Computed values

Q: What does r2SCAN give for the (331) surface of MgWRu2 (Fm-3m)?
A: The WF is 4.20 eV.

Q: What does r2SCAN give for the (0001) surface of Nb4SiC2 (P63/mmc)?
A: The WF is 4.56 eV.

Task: estimate the r2SCAN result for the (10-1) surface of Zr2BeSi (P21/m).
Answer: WF 3.06 eV

Task: estimate the r2SCAN result for the (100) surface of rock-salt YP (Fm-3m).
Answer: WF 4.05 eV